First-principles data

According to r²SCAN+rVV10, In2Te5(I) (Cc) (at 300 K) has a v_median of heat carriers along the axis of largest κ of 1.0 km/s and a median phonon lifetime (heat-carrying modes, κ_max direction) of 13 ps. At the r²SCAN level, Zn2MnPd2O8 (C2/m) (at 600 K) shows a median phonon group velocity (heat-carrying modes, minimum-κ direction) of 2.5 km/s and a median τph (heat carriers, lowest-κ direction) of 15 ps.